Calculated properties

Crystal  Symmetry  Method  Bulk modulus K [GPa]
PtPd3Te8  P-3m1  PET-OMat-S (machine-learned potential)  54